First-principles data

DFT (r2SCAN) gives Ti3Co2Cu in P4/mmm a shortest Ti–Co distance of 2.59 angstrom and a shortest Ti–Cu distance of 2.64 angstrom.
r2SCAN+U predicts that YbV4O8 in P21/c has an average Bader volume per Yb atom of 12.3 Å^3, an average Bader volume per V atom of 7.6 Å^3 and an average Bader volume per O atom of 12.3 Å^3.